Computed values

PBEsol on HSE06 geometries gives a pair made of substitutional nitrogen on the oxygen site and substitutional lanthanum on the zirconium site in m-O₂Zr (charge +1, spin 1/2, on the O site with 3 Zr at a mean 2.09 Å, about C1 symmetry, nucleus: Zr with 6 O at 2.06 to 2.29 Å and 1 N at 2.31 Å, 2.31 Å from the atom with the most spin) (remark: the isotropic part lacks core polarization) a ⁹¹Zr dipolar hyperfine term T (A∥ = a_iso + 2T) of 0.48 MHz.